First-principles data

With r²SCAN, we obtain for Y2CoOs3 (R-3m) a formation energy of -0.28 eV per atom.

Calculations on RbNb3O8 (Pmmn) with r²SCAN yield a formation energy of -2.85 eV per atom.

Calculations on GaCrMoO6 (P42nm) with r2SCAN+U yield a formation energy of -2.08 eV per atom.

Calculations on BaP2S6 (C2/c) with r2SCAN+rVV10 yield a formation energy of -0.78 eV per atom.

With r²SCAN, we obtain for Sr2Pd3In (R-3m) a formation energy of -0.68 eV per atom.

With r²SCAN, we obtain for CaYbC2Br (P-1) a formation energy of -0.87 eV per atom.

With r²SCAN, we obtain for Hf2RuGa3 (P63/mmc) a formation energy of -0.58 eV per atom.

Calculations on LaYTe3 (Pnma) with r2SCAN+rVV10 yield a formation energy of -1.77 eV per atom.

With r²SCAN, we obtain for TlFeVSe3 (P21/m) a formation energy of -0.69 eV per atom.

With r2SCAN+rVV10, we obtain for Cs2NiTe2 (Immm) a formation energy of -0.82 eV per atom.

Calculations on Ba2NiRhIn6 (R-3m) with r²SCAN yield a formation energy of -0.47 eV per atom.

Calculations on Mg3Au2Pb (P4/mmm) with r²SCAN yield a formation energy of -0.43 eV per atom.